| formula | symmetry | system | theory | remark | result |
|---|---|---|---|---|---|
| AlB2-type YB2 | P6/mmm | B and Y on each other's sites, charge: 0 | r2SCAN meta-GGA | ends as another defect, in which an exchanged atom lies far from the site that it was given | energy to exchange two nearby atoms 9.96 eV |
| C$_{22}$H$_{24}$Eu$_{2}$O$_{16}$ | No. 2 | - | HSE06 hybrid DFT | - | calculated layer band gap 2.85 eV |
| Al$_{2}$TeSe$_{2}$ | No. 109 | Te$_\text{i}$ | r²SCAN+rVV10 with HSE06 band edges | - | transition level above valence band (+2/0) 0.39 eV; transition level below conduction band (+2/0) 2.90 eV; transition level above valence band (0/-1) 2.49 eV; transition level below conduction band (0/-1) 0.80 eV; transition level above valence band (-1/-2) 2.88 eV; transition level below conduction band (-1/-2) 0.40 eV |
| lanthanum aluminum oxide La$_{3}$AlO$_{6}$ | No. 36 | Mg$_\text{Al}$, Δμ at the growth limit of lowest defect ΔH$_{f}$ | r²SCAN with HSE06 band edges | - | formation energy with Fermi level at valence band top (charge +1) 1.46 eV; formation energy with Fermi level at valence band top (charge 0) 1.50 eV; formation energy with Fermi level at valence band top (charge -1) 2.48 eV |
| Fe3S | I-4 | - | r2SCAN meta-GGA | - | magnetisation 2.00 T; spin polarisation at Fermi level -67 % |
| niobium cobalt phosphide Nb$_{4}$CoP | No. 124 | (001) slab, terminated by a half layer of CoP, with 4 Nb beneath | r2SCAN meta-GGA | - | surface energy 2.43 J/m2 |
| tetragonal yttrium oxyfluoride | No. 129 | H$_\text{i}$ | r²SCAN with HSE06 band edges | - | transition level above valence band (+1/-1) 3.53 eV; transition level below conduction band (+1/-1) 3.10 eV |
| (110)-oriented MgBeSi$_{2}$P$_{4}$ surface | No. 82 | MgSiP$_{2}$-terminated, with P beneath, from the bulk band edges | r2SCAN meta-GGA | - | electron affinity 3.74 eV |
| strontium tin arsenide Sr$_{5}$Sn$_{2}$As$_{6}$ | No. 55 | V$_\text{Sn}^{0}$, Sn-rich | r²SCAN+rVV10 | ends as As on Sn's site beside a vacancy of As | change of net moment 0.0 μB |
| lanthanum nickel antimonide LaNiSb | No. 216 | (100) slab, terminated by a half layer of Ni, with LaSb beneath, from the bulk band edges | HSE06 hybrid DFT | - | ionization energy 3.71 eV |
| yttrium copper antimonide Y$_{3}$Cu$_{3}$Sb$_{4}$ | No. 220 | (110) slab, terminated by a half layer of Sb, with YCu beneath, from the bulk band edges | r2SCAN meta-GGA | - | electron affinity 4.33 eV |
| (10$\bar{1}$0)-oriented intermetallic WCo$_{7}$ surface | No. 187 | WCo-terminated, with 2 Co beneath | r2SCAN meta-GGA | - | work function 4.52 eV |
| yttrium silver telluride Y$_{5}$AgTe$_{4}$ | No. 87 | (101) slab, terminated by a half layer of Y, with Te and Y beneath | r²SCAN+rVV10 | - | surface energy 1.03 J/m2 |
| (01$\bar{1}$5)-oriented rhombohedral K$_{2}$Sn$_{2}$O$_{3}$ surface | No. 166 | terminated by a half layer of KO, with Sn beneath | r2SCAN meta-GGA | - | surface energy 0.47 J/m2 |
| lead titanium oxide Pb$_{15}$TiO$_{17}$ | No. 25 | - | r²SCAN+rVV10 | - | calculated layer band gap 3.06 eV; calculated layer least direct gap 3.06 eV; calculated layer band gap with spin-orbit coupling 3.03 eV |
| AgZn2GaSe4 | I-42m | (101) surface, ending in half a plane of Ag over Se | r2SCAN meta-GGA | - | tensile surface stress averaged over directions -0.1 N/m |
| (010)-oriented intermetallic CaCuIn$_{2}$ surface | No. 63 | Ca-terminated, with 2 In beneath | r2SCAN meta-GGA | - | surface energy 0.70 J/m2 |
| Ca$_{4}$(CN$_{2}$)N$_{2}$ | No. 62 | Si$_\text{N}$, on the 4c site with fractional coordinates (0.45, 0.25, 0.13) | r²SCAN with HSE06 band edges | further charges may be stable | unpaired electrons (charge 0) 1; unpaired electrons (charge -1) 0.00 |
| monoclinic hafnium oxide | No. 14 | nearest-neighbor Lu$_\text{Hf}$–W$_\text{Hf}$ pair | HSE06 hybrid DFT | - | net spin moment (charge +1) 0 μB; net spin moment (charge 0) 1 μB; net spin moment (charge -1) 2 μB; net spin moment (charge -2) 3 μB |
| corundum alumina | - | beryllium hopping between interstitial positions, q = +2 | HSE06 hybrid DFT | - | migration barrier (in all three dimensions) 1.68 eV |
| (10$\bar{1}$0)-oriented indium(III) selenide surface | No. 164 | terminated by Se (out of InSe), with In (out of InSe) and Se beneath, from the bulk band edges | HSE06 hybrid DFT | - | ionization energy 6.43 eV |
| 3R-gallium selenide | - | F$_\text{Se}$, lattice site 3a (0 0 0.29), growth environment most favourable for its incorporation | r²SCAN+rVV10 with HSE06 band edges | - | formation energy with Fermi level at valence band top (charge +1) 1.03 eV; formation energy with Fermi level at valence band top (charge 0) 1.77 eV; formation energy with Fermi level at valence band top (charge -1) 2.57 eV; formation energy with Fermi level at valence band top (charge -2) 4.82 eV; formation energy with Fermi level at valence band top (charge -3) 6.43 eV |
| (001)-oriented intermetallic TaPd surface | No. 129 | Pd-terminated, with Ta beneath | r2SCAN meta-GGA | - | tensile surface stress averaged over directions 3.8 N/m |
| strontium zirconium oxide Sr$_{2}$Zr$_{3}$O$_{8}$ | No. 12 | La$_\text{Sr}$ | r²SCAN with HSE06 band edges | further charges may be stable | unpaired electrons (charge +1) 0.00; unpaired electrons (charge 0) 1 |